Simulation summary

Formula	Symmetry	Case	Theory	Remark	Result
Sc3Ru3BP2	P-62m	Cu substituting for Ru, 16.7% Cu	r²SCAN+SOC	-	near-Fermi-level density of states (DOS, window half-width ≈ 0.4 eV) 0.327 states/eV per atom
PdNi$_3$GeSi$_3$	Pm, monoclinic	neutral Pd vacancy defect (VPd), periodic cell with 32 atoms	r²SCAN	-	near-Fermi-level density of states (DOS, window half-width ≈ 0.4 eV) 0.295 states/eV per atom
Nb$_4$AlC$_3$ MAX phase	-	-	DFT-LDA	-	near-Fermi-level density of states (DOS, window half-width ≈ 0.4 eV) 0.306 states/eV per atom
Ru$_3$Rh$_2$Co$_5$	P3m1, trigonal	Ga at the Co position (GaCo) (site 5 of 5), 20% Ga doping	OFR2	-	near-Fermi-level density of states (DOS, window half-width ≈ 0.4 eV) 1.130 states/eV per atom; spin polarization near the Fermi level -7.25 %; net μ$_{spin}$ per cell 5.577 Bohr magnetons; maximum local spin moment 1.804 Bohr magnetons
Hf4ZrCu	P4/mmm	-	r²SCAN	-	near-Fermi-level density of states (DOS, window half-width ≈ 0.4 eV) 0.981 states/eV per atom
L12 Fe3Pt	Pm-3m	Sn substituting for Fe, 1 in 24	DFT-LDA	doubtful: the cells may differ in a second way, such as a distortion that only some of them made, so their differences needn't come from the stated change	near-Fermi-level density of states (DOS, window half-width ≈ 0.4 eV) 1.196 states/eV per atom; spin polarization near the Fermi level -36.59 %; net μ$_{spin}$ per cell 62.21 Bohr magnetons; maximum local spin moment 2.709 Bohr magnetons
Co$_2$AlGe	Fm$\bar{3}$m, cubic	Ga at the Al position (GaAl), 1 of 8 replaced	r²SCAN	-	near-Fermi-level density of states (DOS, window half-width ≈ 0.4 eV) 0.308 states/eV per atom; spin polarization near the Fermi level 34.79 %; net μ$_{spin}$ per cell 11.16 Bohr magnetons; maximum local spin moment 0.816 Bohr magnetons
Co2CuAl2	I4/mmm	-	OFR2	-	near-Fermi-level density of states (DOS, window half-width ≈ 0.4 eV) 0.665 states/eV per atom; spin polarization near the Fermi level -49.49 %; maximum local spin moment 1.272 Bohr magnetons
Yb$_2$Ni$_{12}$As$_7$	P$\bar{6}$, hexagonal	Co at the Ni position (CoNi) (9-fold site), 8.33% Co doping	BEEF-vdW	-	near-Fermi-level density of states (DOS, window half-width ≈ 0.4 eV) 0.622 states/eV per atom
Sc$_3$Zr$_3$MnSb$_2$	P$\bar{6}$2m, hexagonal	Re at the Mn position (ReMn), 25% Re doping	optB88-vdW	-	near-Fermi-level density of states (DOS, window half-width ≈ 0.4 eV) 1.101 states/eV per atom; spin polarization near the Fermi level 9.91 %; net μ$_{spin}$ per cell 5.992 Bohr magnetons; maximum local spin moment 1.703 Bohr magnetons
La$_4$GeAs$_2$	I$\bar{4}$2d, tetragonal	Cu at the Ge position (CuGe), 1 of 4 replaced	r²SCAN	-	near-Fermi-level density of states (DOS, window half-width ≈ 0.4 eV) 0.819 states/eV per atom
Ca$_2$Pd$_3$AuSi$_4$	P$\bar{4}$m2, tetragonal	Cd at the Au position (CdAu), 1 of 4 replaced	GGA-PBEsol	-	near-Fermi-level density of states (DOS, window half-width ≈ 0.4 eV) 0.456 states/eV per atom
dicalcium cuprate	Immm, orthorhombic	As at the O position (AsO) (next to 1 Cu), 1 of 15 replaced	optB88-vdW	-	near-Fermi-level density of states (DOS, window half-width ≈ 0.4 eV) 0.238 states/eV per atom
Ta$_2$Mo$_4$C$_3$	C2/m, monoclinic	neutral C vacancy defect (VC) (next to 2 Mo and 4 Ta), periodic cell with 27 atoms	GGA-PBEsol	-	near-Fermi-level density of states (DOS, window half-width ≈ 0.4 eV) 0.533 states/eV per atom
In	Im-3m	-	OFR2	-	near-Fermi-level density of states (DOS, window half-width ≈ 0.4 eV) 0.497 states/eV per atom
TaSn$_3$S$_4$Se$_4$	P2/m, monoclinic	Te at the S position (TeS) (next to 2 Sn and 1 Ta), 1 of 8 replaced	MS-B86bl	-	near-Fermi-level density of states (DOS, window half-width ≈ 0.4 eV) 0.191 states/eV per atom